We ran r²SCAN on ZrGeSi (Cmcm) and found that its cohesion energy is 5.37 eV atom⁻¹ and its density of states at the Fermi level is 0.215 per eV per atom.